Computed values

SnGe4Te5 (R3m) | revPBE | E_f -0.1 eV per atom
SnPbZrTiO6 (Pmm2) | r²SCAN (remark: doubtful: it includes the strain energy of another functional's geometry) | E_f -2.6 eV per atom
Zn4STe2Se (Pmm2) | r²SCAN | E_f -0.7 eV per atom
Mn2FePtNi4 (Pmm2) | LDA (remark: doubtful: it includes the strain energy of another functional's geometry) | E_f 0.0 eV per atom
Li2TaNbO6 (R-3) | GGA-PBEsol (remark: doubtful: it includes the strain energy of another functional's geometry) | E_f -2.7 eV per atom
Pb2ZrTiO6 (Fm-3m) | r²SCAN (remark: doubtful: it includes the strain energy of another functional's geometry) | E_f -2.6 eV per atom
CsLiMoSe4 (F-43m) | GGA-PBEsol | E_f -0.6 eV per atom
Ge2SnSiN4 (I-4) | GGA-PBEsol | E_f 0.2 eV per atom
Mo3SSe4Te (Cm) | PBE+D3(BJ) | E_f -0.7 eV per atom
AgCu2Pb (F-43m) | GGA-PBE | E_f 0.3 eV per atom
AgZn2Sn (F-43m) | GGA-PBEsol | E_f 0.2 eV per atom
Li2PbSn (P4/mmm) | GGA-PBE | E_f -0.3 eV per atom
SnGeTe2 (C2/m), C2/m atomic arrangement | LDA (remark: doubtful: it includes the strain energy of another functional's geometry) | E_f -0.1 eV per atom
SnSi3O8 (P3m1) | AM05 | E_f -2.2 eV per atom
LaInSb (I4_1md) | r²SCAN+rVV10 | E_f -0.7 eV per atom
VAsBr (Cmmm) | GGA-PBEsol | E_f -0.3 eV per atom
IrPtGeSi (Pm) | PET-OMAD-S (machine-learned potential) | E_f -0.6 eV per atom
B2 RuSi | GGA-PBE | E_f -0.6 eV per atom [experiment: RuSi (phase not stated): formation enthalpy = -84.5 kJ/mol (298 K)]
TaMo3S8 (Pmm2) | GGA-PBE (remark: doubtful: it includes the strain energy of another functional's geometry) | E_f -1.0 eV per atom
Ba2Ti2Se3Te3 (P-6m2) | GGA-PBEsol | E_f -1.3 eV per atom
As4N3F3 (C2/m) | SevenNet-0 (machine-learned potential) | E_f -0.3 eV per atom
CrReO6 (P4mm) | GGA-PBEsol (remark: doubtful) | E_f -1.6 eV per atom
ZnPtAs2 (R3m) | PET-MAD-S 1.6 (machine-learned potential) | E_f -0.1 eV per atom
Cu2SSe (P3m1) | r²SCAN (remark: doubtful: it includes the strain energy of another functional's geometry) | E_f -0.2 eV per atom